DFT results

## AgVO2(NO3) (space group P2_1/m, No. 11)
r²SCAN+U+rVV10 results
density: 4.20 g/cm³
energy above competing phases: 82 meV/atom

## Zn3SnGe2Sb2Te2 (space group I-4m2, No. 119)
r²SCAN+rVV10 results
density: 5.62 g/cm³
energy above competing phases: 45 meV/atom
cohesive energy: 2.91 eV/atom

## Li2Zn3P2H2 (space group P4_2/nmc, No. 137)
r2SCAN meta-GGA results
density: 3.17 g/cm³
energy above competing phases: 152 meV/atom
cohesive energy: 2.40 eV/atom

## ZnMnO2 (space group Pca21)
r²SCAN+U results
density: 5.03 g/cm³

## magnesium indium telluride (space group I-4, No. 82)
r²SCAN+rVV10 results
density: 5.15 g/cm³
energy above competing phases: -11 meV/atom
cohesive energy: 3.05 eV/atom
expt.: MgIn2Te4 (β-Cu2HgI4 type, I-42m): density = 5.39 g/cm³

## Fe7(BF4)2F18 (space group P-1)
r²SCAN+U results
density: 3.38 g/cm³
energy above competing phases: 23 meV/atom
states at Fermi level: 0.32 per eV per atom

## Au3GaO4 (space group Cmmm)
r2SCAN meta-GGA results
density: 11.33 g/cm³
energy above competing phases: 83 meV/atom
cohesive energy: 3.70 eV/atom

## ScIn3O3 (space group P3, No. 143)
r2SCAN meta-GGA results
density: 6.31 g/cm³
energy above competing phases: 74 meV/atom
cohesive energy: 4.79 eV/atom
states at Fermi level: 0.12 per eV per atom

## Li2HgCdBi2 (space group P21/m)
r²SCAN+D4 results
density: 7.75 g/cm³
energy above competing phases: 41 meV/atom
states at Fermi level: 0.04 per eV per atom

## Ag2MgSnS4 (space group P-42m, No. 111)
r2SCAN meta-GGA results
density: 4.24 g/cm³
energy above competing phases: 22 meV/atom
cohesive energy: 3.47 eV/atom

## VWCu2 (space group P2_1/m, No. 11), nonmagnetic calculation
r2SCAN meta-GGA results
density: 11.43 g/cm³
cohesive energy: 5.11 eV/atom
states at Fermi level: 0.56 per eV per atom

## Cs3RbPb2Sn2 (space group Ibca, No. 73)
r²SCAN+rVV10 results
density: 5.26 g/cm³
energy above competing phases: 8 meV/atom
cohesive energy: 2.44 eV/atom

## GeRuO4 (space group Cmmm, No. 65), nonmagnetic calculation
r2SCAN meta-GGA results
density: 6.59 g/cm³
cohesive energy: 4.97 eV/atom
states at Fermi level: 0.382 per eV per atom

## InSi2Sb (space group P-3m1)
r²SCAN+rVV10 results
density: 4.80 g/cm³
energy above competing phases: 250 meV/atom
cohesive energy: 3.62 eV/atom
states at Fermi level: 0.26 per eV per atom

## In2AsN (space group P3, No. 143)
r²SCAN+rVV10 results
density: 6.21 g/cm³
energy above competing phases: 99 meV/atom
cohesive energy: 3.44 eV/atom
states at Fermi level: 0.01 per eV per atom

## CaMo4Au2 (space group Amm2)
r2SCAN meta-GGA results
density: 10.55 g/cm³
energy above competing phases: 309 meV/atom
cohesive energy: 4.51 eV/atom
states at Fermi level: 0.57 per eV per atom

## Cu15Fe3Sc16AlSnO38N (space group P3, No. 143)
r²SCAN+U results
density: 4.66 g/cm³

## LaCu7O12 (space group Im-3, No. 204)
r²SCAN+U results
density: 6.62 g/cm³
energy above competing phases: 83 meV/atom

## HfZr3W2Re6 (space group Cm, No. 8)
r2SCAN meta-GGA results
density: 15.24 g/cm³
energy above competing phases: -2 meV/atom
cohesive energy: 7.41 eV/atom
states at Fermi level: 0.85 per eV per atom

## ThBC (space group P4_122, No. 91)
r2SCAN meta-GGA results
density: 9.29 g/cm³
energy above competing phases: -25 meV/atom
cohesive energy: 7.15 eV/atom
states at Fermi level: 0.32 per eV per atom
expt.: density = 9.47 g/cm³ (from unit cell)

## PtMoO5 (space group P-1, No. 2)
r²SCAN+rVV10 results
density: 7.97 g/cm³
energy above competing phases: 51 meV/atom
cohesive energy: 5.20 eV/atom

## ordered Mg0.6Cd0.4O (space group R-3m, No. 166)
r2SCAN meta-GGA results
density: 5.81 g/cm³
energy above competing phases: 57 meV/atom
cohesive energy: 4.38 eV/atom

## Nb2V5Cu3 (space group P4/mmm)
r2SCAN meta-GGA results
density: 7.37 g/cm³
energy above competing phases: 91 meV/atom
cohesive energy: 4.74 eV/atom
states at Fermi level: 0.78 per eV per atom

## KAuO2 (space group Pmmm)
r2SCAN meta-GGA results
density: 7.01 g/cm³
energy above competing phases: 6 meV/atom
cohesive energy: 3.40 eV/atom
expt.: density = 7.06 g/cm³ (X-ray powder diffraction)

## Zn5N3 (space group R-3m, No. 166)
r²SCAN+rVV10 results
density: 5.90 g/cm³
energy above competing phases: 48 meV/atom
cohesive energy: 2.87 eV/atom
states at Fermi level: 0.14 per eV per atom

## La2Rh3C2 (space group P2/m, No. 10)
r2SCAN meta-GGA results
density: 8.09 g/cm³
energy above competing phases: 151 meV/atom
cohesive energy: 6.05 eV/atom
states at Fermi level: 0.37 per eV per atom

## Y6Al2O (space group Fm-3m, No. 225)
r2SCAN meta-GGA results
density: 4.57 g/cm³
energy above competing phases: 77 meV/atom
cohesive energy: 4.72 eV/atom
states at Fermi level: 0.67 per eV per atom

## Fe7OsPt8 (space group I4/mmm, No. 139)
r2SCAN meta-GGA results
density: 15.85 g/cm³
energy above competing phases: 65 meV/atom
cohesive energy: 5.64 eV/atom
states at Fermi level: 0.66 per eV per atom

## RuV2O6 (space group P2_1/c, No. 14)
r²SCAN+U results
density: 5.47 g/cm³
energy above competing phases: 10 meV/atom
states at Fermi level: 0.16 per eV per atom

## Ga4Ge3 (space group C2/m)
r2SCAN meta-GGA results
density: 5.57 g/cm³
energy above competing phases: 52 meV/atom
cohesive energy: 3.23 eV/atom
states at Fermi level: 0.16 per eV per atom

## La3Nb2Ge2 (space group Cmmm, No. 65)
r2SCAN meta-GGA results
density: 6.80 g/cm³
energy above competing phases: 106 meV/atom
cohesive energy: 5.18 eV/atom
states at Fermi level: 0.65 per eV per atom

## AgAl3O5 (space group P-6m2, No. 187)
r2SCAN meta-GGA results
density: 5.10 g/cm³
energy above competing phases: 120 meV/atom
cohesive energy: 5.78 eV/atom